DFT-HSE06 predicts that ordered ZnS₀.₅Se₀.₂₅Te₀.₂₅ (R3m, no. 160) has a density of states within about 0.2 eV of the Fermi level of 0.126 states/eV per atom.